First-principles data

At the PBEsol+D3(BJ) level, BaLaBiCl<sub>8</sub> [C2, no. 5] shows a theoretical bandgap of 3.02 eV.
At the PET-OMat-S (machine-learned potential) level, tetragonal PbTiO<sub>3</sub> (uniaxial strain ε = +1.6% along [001]) shows a frequency of the lowest Γ-point optical mode (negative values denote imaginary frequencies) of 92.96 cm^-1.
According to DFT (PBEsol), NaAgO [I4/mmm, no. 139] (relaxed from I-4m2) has a theoretical minimum direct energy gap of 1.433 eV.
According to DFT (PBE), Ca2LaTaO6 [Pmm2] has a theoretical minimum direct energy gap of 2.674 eV.
At the DFT (PBEsol) level, Sc2GaAlO6 [P-6m2] (+0.75% biaxial strain in the (10-10) plane) shows an average volume per atom of 10.8 Å³/atom.
According to HSE06@PBE, Mg<sub>2</sub>ZnO<sub>3</sub> [P-3m1, no. 164] ((0001) biaxial strain, ε<sub>∥</sub> = +1.5%, ε<sub>⊥</sub> = 0) has a theoretical minimum direct energy gap of 4.875 eV.
At the SevenNet-l3i5 (machine-learned potential) level, GdAgPb [P63/mmc] shows an elastic tensor component C<sub>44</sub> of 23.26 GPa, a ν<sub>VRH</sub> of 0.333, an isotropic aggregate V<sub>P</sub> of 2.967 km s⁻¹, a polycrystalline transverse sound velocity of 1.485 km s⁻¹ and a Debye temperature derived from elastic moduli of 168.2 K.
According to rev-vdW-DF2, WMo<sub>3</sub>Te<sub>8</sub> [Imm2, no. 44] (uniaxial strain ε = -1.5% along [100]) has a distance from Mo to its farthest first-shell neighbor of 2.737 angstrom and an average lateral strain of 0.306 %.